the reaction Ru(PhEt)(chd)* → Ru(PhEt)* + chd* on Ru(0001) precovered with 3.8 NH per nm², 1.59 nm² cell, PhEt: ethylbenzene, chd: 1,3-cyclohexadiene by optB88-vdW//rev-vdW-DF2 (remark: the same calculation in rev-vdW-DF2 missed its lab check on clean surfaces' barriers; the path may rise further; only an estimate, as no saddle converged) -> reaction barrier measured from the adsorbed reactant 1.70 eV, apparent activation energy relative to the gas-phase reactant 0.45 eV
MgO (space group Fm-3m), C on O's site, charge +4, C3v symmetry, local vibrational mode: the 2nd highest of 2, 2-fold degenerate by r2SCAN -> mode KE fraction on one Mg at 2.14 Å from defect C (3rd highest of 3 values) 0.03